First-principles data

crystal & case & theory & remark & surface excess stress per side of the slab, parallel to the 7.17 Å cell axis (negative if compressive) [N/m] & excess stress per surface transverse to the 7.17 Å cell edge (positive values tensile) [N/m] & abs. excess shear stress (per face, along the 7.17 Å cell axis) [N/m] \\
\hline
vacuum-separated ZrO2 (111) slab containing 5 cation planes and constructed from the non-centrosymmetric orthorhombic structure (space group Pca2_1) & top and bottom surfaces each with 3 adsorbed NH3 per 46 Å² cell, polar direction c & r²SCAN+rVV10 & not checked against measurements; includes the effect of the field from its faces' net charge & -0.03 & 0.23 & 0.08 \\